Simulation summary

1. Ga$_{3}$PSb$_{2}$ (Imm2, #44): r2SCAN volume 25.7 Å³ per atom